DFT results

- PbSiTeO₆ in P6̄c2: r²SCAN Debye temperature ΘD from the average sound velocity 412.6 K
- Mg₂TlSbN₄ in Pmn2₁: evGW@r2SCAN calculated Eg^dir 1.680 eV
- MoCu₅ in P6̄2m: PBEsol+SOC DOS within ~0.2 eV of EF 0.532 states/eV per atom
- C₂HgN₂S₂ in Cmce: G0W0+BSE binding energy of the lowest zero-momentum exciton 0.463 eV, refractive index at 589 nm including excitonic effects 2.295
- Mg₅Zr₃ in I4/mmm: MACE-MPA-0 (machine-learned potential) heat of formation 0.06 eV/atom
- MnAlGe in Pmmn, UUDD spin arrangement: HISS net magnetization 0.00 Bohr magnetons per atom [expt.: MnAlGe (Cu2Sb type, P4/nmm): saturation moment per atom = 0.567 μB (spontaneous moment)]
- VTa₂TiN₄ in P3m1, in the unit cell of VRu₂TiN₄: r²SCAN DOS within ~0.2 eV of EF 0.404 states/eV per atom
- Ti₃Ru in Fm3̄m, pressurized to 10 GPa: HSE net magnetization 0.79 Bohr magnetons per atom
- AuCu in Pm3̄m: HSEsol DOS within ~0.2 eV of EF 0.229 states/eV per atom, average vF 15.60 10⁵ m/s
- NaSnF₂I in P2₁/m: HSE calculated Eg^dir 3.899 eV, hole eff. mass (directional harmonic avg.) 1.320 m_e
- ordered Ga₀.₆₂₅Al₀.₃₇₅Te₀.₃₇₅Se₀.₆₂₅ in P3m1, applied [112̄0]–[11̄00] shear of +1.2%: rev-vdW-DF2 average electron effective mass 0.12 m_e
- HgInGa₄Se₈ in P4̄2m, under biaxial strain of +0.5% in the (001) plane: CHGNet 0.3.0 (machine-learned potential) V/N 27.4 A^3/atom
- LiYBr₄ in P2/m, +2% uniaxial deformation along [010], cell otherwise fixed: HSE06+BSE binding energy of the lowest zero-momentum exciton 0.830 eV, refractive index at 589 nm including excitonic effects 2.013
- YLuC₃N₆ in Cm: r²SCAN median optical transition energy E_med 7.315 eV
- hexagonal Gd₂O₃ in P3̄m1, applied [112̄0]–[11̄00] shear of +1.8%: HSE net magnetization 2.80 Bohr magnetons per atom
- Fe2Si in P-3m1, +0.5% biaxial strain in the (0001) plane: LDA V/N 10.2 A^3/atom